DFT results

Task: estimate the PET-OMat-S (machine-learned potential) result for cubic MgNiCuZn (No. 216).
Answer: minimum optical phonon frequency ω$_{min}$ at the Γ point (imaginary modes negative) 126.9 cm-1